DFT results

MgCdTe2(11-20) surface in R3m, #160, 9.3 Å film / r²SCAN+rVV10 / conduction band minimum below the vacuum level: 3.6 eV
Ag2ZnSiSe4(100) surface in I-4, #82, 15.0 Å film / optB88-vdW / conduction band minimum below the vacuum level: 4.8 eV
InBP2(11-20) surface in R3m, #160, 7.4 Å film / GGA-PBE / computed electronic band gap: 0.6 eV
CuAu-ordered InGaP2 in P-4m2, #115, lead incorporated on the indium sublattice (Pb_In), 1 in 8 / GGA-PBE / unit-cell edge length a: 4.053 Å / unit-cell parameter c: 5.804 Å / average of the 4 shortest interatomic distances from the doping site: 2.693 Å / relative variation of the volume per atom: 1.558 %
Ti4Ge3Si5 in C2, #5 / GGA-PBEsol / DOS near E_F (about ±0.4 eV): 0.361 states/eV per atom
Sn2GeSi5 in Cm, #8, neutral tin vacancy (V_Sn) (site 3 of 4), 48-atom cell, from the pure elements / r²SCAN (remark: doubtful: it includes the strain energy of another functional's geometry) / ΔE_f: 2.9 eV
B2 TiRu(110) surface, 4.4 Å film / GGA-PBE / average nearest-neighbor distance: 2.530 Å / geometric slab thickness excluding atomic radii: 2.101 Å / separation of the closest pair of atoms: 2.530 Å
HfZr2TiN4 in P4/mmm, #123, neutral hafnium-on-titanium antisite (Hf_Ti), 32-atom cell / r²SCAN / DOS near E_F (about ±0.4 eV): 0.336 states/eV per atom